With SevenNet-l3i5 (machine-learned potential), we obtain for Ti2Pt2GeSi in #115 (+2.4% equibiaxial strain in (001)) a V/N of 17.8 Å³/atom.

With MACE-MPA-0+D3(BJ) (machine-learned potential), we obtain for SrMgO2 in #129 a V/N of 13.8 Å³/atom.

With optB88-vdW, we obtain for Ca2AgAu4Sb3 in #115 (remark: doubtful: it includes the strain energy of another functional's geometry) a heat of formation of -0.38 eV/atom.

With rSCAN, we obtain for Pb4Te2Br3Cl in #8 a harmonic average of the effective mass of holes over crystal directions of 0.763 m_e.

With r2SCAN, we obtain for CsCl-type YAl a bulk modulus B of 66 GPa.

With PBEsol, we obtain for InGa2PAs2 in #8 a heat of formation of -0.28 eV/atom.

Calculations on BiAsTa2O8 in P-1 with PBEsol yield a V/N of 13.2 Å³/atom.

Calculations on TaAgCu4 in #216 with SevenNet-l3i5 (machine-learned potential) yield a bulk modulus B of 162 GPa.

With PBEsol, we obtain for MgNbCu4 in F-43m a lowest q = 0 optical phonon frequency ν_opt (minus sign if imaginary) of 97.72 cm^-1, an electron-phonon coupling constant λ of 0.397 and an electronic mean free path at T = 300 K of 3.670 nm.

Calculations on Y2Au2Ga in #65 with TM yield an average DOS within approximately ±0.2 eV of the Fermi level of 0.616 states/eV per atom.

With HSEsol+SOC, we obtain for TaVPd2Al2 in #115 a calculated direct gap Eg,dir of 0.326 eV and a harmonic average of the effective mass of holes over crystal directions of 0.138 m_e.

With BEEF-vdW, we obtain for KAgH3 in #139 (remark: without LO-TO splitting) a highest phonon wavenumber at q = 0 (without LO–TO splitting) of 1502 cm^-1.

With r2SCAN, we obtain for CaYRu2Si2 in P4mm a calculated bandgap energy of 0.00 eV.

With SOGGA, we obtain for Ga7AlN5As3 in #156 an average DOS within approximately ±0.4 eV of the Fermi level of 0.099 states/eV per atom.

Calculations on Sn3Pb2Si3 in Amm2 with r2SCAN+rVV10+SOC yield a V/N of 29.8 Å³/atom.

With LDA+U, we obtain for PbSb2O6 in #12 a harmonic average of the effective mass of holes over crystal directions of 0.995 m_e.

With PBEsol, we obtain for TlCdInI2Br4 in C2 a bulk modulus B of 17 GPa.

Calculations on Mg2Zn3SSe4 in #160 with PET-OMat-S (machine-learned potential) yield an isotropic shear modulus μ (Hill approximation) of 22.05 GPa, a Hill-averaged Young's modulus of 58.07 GPa, a C11 of 88.97 GPa, a C12 of 38.09 GPa, a C13 of 31.54 GPa and a C33 of 94.74 GPa.

Calculations on SrAuZnSi2 in F222 with r2SCAN+rVV10+SOC yield a V/N of 19.0 Å³/atom.

Calculations on HfZr2O6 in #162 with r2SCAN yield a static relative permittivity of 34.9.

Calculations on BeHgGeSe4 in I-4 with HISS yield a bulk modulus B of 47 GPa.

Calculations on TiRuRhIn in #216 with LDA (remark: without LO-TO splitting) yield a highest phonon wavenumber at q = 0 (without LO–TO splitting) of 220 cm^-1.

Calculations on Ag3NiIn2 in Pm with BLYP (remark: doubtful) yield an average DOS within approximately ±0.4 eV of the Fermi level of 0.412 states/eV per atom.

Calculations on Na3La3S3Te2Se in Cm with SevenNet-0 (machine-learned potential) yield a lowest q = 0 optical phonon frequency ν_opt (minus sign if imaginary) of 52.37 cm^-1.

With r2SCAN+rVV10, we obtain for Ti2Mo2Se5Te3 in P3m1 (+3% biaxial strain in the (0001) plane, other dimensions held) (remark: without LO-TO splitting) a highest phonon wavenumber at q = 0 (without LO–TO splitting) of 318 cm^-1.

With B3LYP, we obtain for Si3Ge2Sn in I-4m2 a calculated bandgap energy of 1.35 eV.

With r2SCAN, we obtain for MgMnCr4Se8 in #216 (remark: without LO-TO splitting) a highest phonon wavenumber at q = 0 (without LO–TO splitting) of 296 cm^-1.

With r2SCAN+rVV10, we obtain for MnNi3Ga2 in #164 a net spin moment of 0.77 Bohr magnetons per atom.

Calculations on TiVS2Te2 in P-6m2 with r2SCAN+rVV10 yield a heat of formation of -0.89 eV/atom.

Calculations on BiAsSe in #12 (under 1.5 GPa) with rVV10 yield a V/N of 28.0 Å³/atom.

Calculations on LuTiGa in P4/nmm with PBEsol yield a C33 of 158.8 GPa, a C44 of 48.10 GPa, an orientationally averaged unscreened plasma frequency of 2.804 eV, an ab-plane unscreened plasma frequency of 3.003 eV, an intraband plasma frequency ωp (E ∥ c) of 2.358 eV and an orientationally averaged ρλ figure of merit of 16.64 10⁻¹⁶ Ω m².

With HSE06, we obtain for InAl2B2N5 in #44 ([001] axis strained uniaxially by +1.5%) (remark: without LO-TO splitting) a highest phonon wavenumber at q = 0 (without LO–TO splitting) of 963 cm^-1.